PBEsol gives RhNaRb2I4Br2 (space group C2/m) a highest Gamma-point phonon wavenumber of the calculated cell of 244.5 cm^-1 and an energy relative to the composition-weighted average of Rb2NaRhBr6 and Rb2NaRhI6 in their P-3m1 forms of 2.203 meV atom⁻¹.
r2SCAN gives Ga2CuAuSe4 (space group I-42m) a highest Gamma-point phonon wavenumber of the calculated cell of 252.9 cm^-1.